First-principles data

Compound  System  Functional  Remark  Result
an O vacancy near the interface of amorphous SiO2 on amorphous InGaZnO4 (model 2)  1.8 Å into the amorphous SiO2 from interface 1, total charge 0, reaction: Si-Si + NH3 → Si-NH2 + H-Si  HSE  one path at one site in one model; may include a change elsewhere in the stack; more than one step, with one saddle converged; not checked against measurements  barrier for the forward reaction 0.49 eV; E_a,rev 2.60 eV
Si dangling bond backed by two O and one Si near the SiO2/Si(001) interface (model 2)  0.9 Å into the amorphous SiO2 from interface 1, total charge 0, reaction: Si-H → H in one of that atom's back bonds  RPBE  one path at one site in one model; the bonds that change differ from those named; the same calculation in HSE06 missed its lab check  barrier for the forward reaction 2.38 eV; E_a,rev 1.12 eV; reaction energy 1.25 eV
regular Si-N bond near the interface of nitrided SiO2 on 4H-SiC(11-20)  0.8 Å into the 4H-SiC from interface 1, total charge 0, reaction: Si-N + H2 → Si-H + H-N  HSE  one path at one site in one model; not checked against measurements  barrier for the forward reaction 2.03 eV; E_a,rev 0.99 eV; reaction energy 1.04 eV